First-principles data

Hf3Co4Ge2Si2 (Immm) | r2SCAN meta-GGA | energy of formation -0.67 eV/atom
rock-salt lead monotelluride (Fm-3m) | rev-vdW-DF2 | energy of formation -0.39 eV/atom; vs lab value: formation enthalpy -73.2 kJ/mol, or -0.379 eV/atom (B1, 298 K)
CeCr2Si2C (P4/mmm), no spin | r2SCAN meta-GGA | energy of formation -0.41 eV/atom
SrMn2F6 (P-31m) | r2SCAN+U | energy of formation -3.35 eV/atom
MgAl2Te4 (I-4) | r2SCAN meta-GGA | energy of formation -0.72 eV/atom
Ag2MgSiSe2S2 (C2) | r2SCAN meta-GGA | energy of formation -0.68 eV/atom
Fe4Ir (I4/m) | r2SCAN meta-GGA | energy of formation -0.13 eV/atom
Li4BaBi2 (R-3m) | r2SCAN+rVV10 | energy of formation -0.81 eV/atom
ordered ZnTe0.2Se0.8 (I-4) | HSE06 hybrid DFT | energy of formation -0.81 eV/atom
tetragonal Rh2MnSb | r2SCAN meta-GGA | energy of formation -0.50 eV/atom
ScCoSi3 (Cmmm) | r2SCAN meta-GGA | energy of formation -0.57 eV/atom
Rb2NaAlO3 (P-1) | r2SCAN+rVV10 | energy of formation -2.17 eV/atom
ordered ZnSe0.25S0.75 (I-42m) | r2SCAN meta-GGA | energy of formation -0.94 eV/atom
Ca5O4(OH)2 (P-3m1) | r2SCAN+rVV10 | energy of formation -2.79 eV/atom
chalcopyrite CuGaSe2 (I-42d) | r2SCAN meta-GGA | energy of formation -0.57 eV/atom; vs lab value: formation enthalpy -316.6 kJ/mol
Hf2Al4C5 (R-3m) | r2SCAN meta-GGA | energy of formation -0.53 eV/atom